First-principles data

| Crystal | Symmetry | System | Theory | Remark | Result |
|---|---|---|---|---|---|
| HfZrO₄ | Pc | carbon–tantalum defect pair (C_O–Ta_Hf), -1 charge state, polar o-phase, Hf and Zr ordered on alternate (001) planes, O site with O–Hf = 2.12–2.24 Å (×2) and O–Zr = 2.15–2.26 Å (×2) | r²SCAN | - | Bader charge of one Zr atom 2.9 Å from the defect center 2.56 e; Bader charge of one O atom 3.0 Å from the defect center -1.32 e; Bader charge of one O atom 3.2 Å from the defect center -1.31 e; Bader charge of one O atom 3.3 Å from the defect center -1.32 e; mean Bader charge per atom for 2 O atoms lying 3.4 Å from the defect center -1.33 e; Bader charge of one O atom 3.5 Å from the defect center -1.34 e |
| cubic Sc2O3 | Ia-3 | Zr on Sc's site next to Zr on Sc's site, charge -2, on the Sc site with 6 O at 2.08 to 2.16 Å, atom: Zr with 6 O at 2.04 to 2.46 Å, part of the defect | r²SCAN | - | ground-state partial charge on zirconium from Bader analysis 1.91 e |
| hydroxylated wurtzite ZnO(101̄0) with 3.0 on-top OH, 3.0 μ-OH and 3.0 H₂O per square nanometre | - | Zr atom (in C6H18N3Zr; bonded to 3 N, and to 2 O of the surface) of the adsorbed product of the step O-H* + Zr(NMe2)4 → O-Zr(NMe2)3* + HNMe2, adsorption density 0.75 nm⁻² | r2SCAN on r2SCAN+rVV10 geometries | the product may have lower forms | Bader effective charge of zirconium in the ground state 2.45 e; final-state partial charge on Zr from Bader analysis, including the charge of the core hole 2.39 e; Bader electrons gained by the adsorbate upon core-hole creation (overestimates the charge transfer) 0.25 |